Computed values

## ZrTiN [Pmn21]
DFT (LDA) results
DOS within ~0.2 eV of E_F: 0.528 states/eV per atom